compound  symmetry  system  method  remark  result
InNi$_8$Sc$_3$  #156  -  r²SCAN+rVV10  -  density of states within about 0.4 eV of the Fermi level 0.793 states/eV per atom
AuYMg$_2$  #216  Y-site Sc, substitution level 1/8  GGA-PBEsol  -  density of states within about 0.4 eV of the Fermi level 0.518 states/eV per atom
zirconium tritelluride  -  neutral vacancy on the Te sublattice (next to 4 Zr) in a sheet, 32-atom supercell  GGA-PBEsol  doubtful  work function 4.8 eV
(110) AuGeP$_2$ surface  #122  3.9 Å thick layer  r²SCAN  -  surface energy 0.6 J/m²
GaSr$_2$SiN  #11  -  AM05  doubtful: it includes the strain energy of another functional's geometry  energy of formation -0.7 eV per atom
VSe$_2$H  #160  -  rVV10  -  hole mass (harmonic mean over directions) 3.112 m_e; shear modulus (Hill average) 27.41 GPa; Young's modulus (Hill average) 69.82 GPa; elastic constant C11 169.7 GPa; elastic constant C12 54.42 GPa
Ta2CSb2  R-3m  sheet, 1 layer  rVV10  -  density of states within about 0.2 eV of the Fermi level 0.442 states/eV per atom
(11$\bar{2}$0) MoV$_6$ surface  #148  5.6 Å thick layer  GGA-PBEsol  -  density of states within about 0.2 eV of the Fermi level 1.611 states/eV per atom
Co6PdNi  P3m1  -  GGA-PBEsol  -  volume 11 Å³ per atom
Al$_8$C$_3$N$_4$  #166  C-site P (6-fold site), substitution level 1/9  GGA-PBEsol  -  substitution energy 1.7 eV
Sn$_2$Ru  #140  Ru-site Ag, substitution level 1/8  GGA-PBEsol  -  lattice constant a 6.419 Å; lattice constant c 5.693 Å; mean distance from the doped site to its 10 nearest neighbours 2.872 Å; change in volume per atom 1.643 %
Al$_3$RuTa$_2$  #194  neutral vacancy on the Ru sublattice, 36-atom supercell  r²SCAN+D3(BJ)-ATM  -  density of states within about 0.4 eV of the Fermi level 0.605 states/eV per atom
EuPtGe  P213  -  GGA-PBEsol  -  density of states within about 0.4 eV of the Fermi level 2.675 states/eV per atom; spin polarisation near the Fermi level 89.65 %; largest spin moment on one atom 6.769 μB
(10$\bar{1}$0) PdZr$_6$Se$_2$ surface  #189  12.9 Å thick layer  r²SCAN+SOC  -  theoretical band gap 0.0 eV
Zn$_4$Au$_2$Sc$_3$  #12  -  r²SCAN  -  energy of formation -0.6 eV per atom
Mg2Hg2Se3S  Pm  -  GGA-PBEsol  doubtful  hole mass (harmonic mean over directions) 0.572 m_e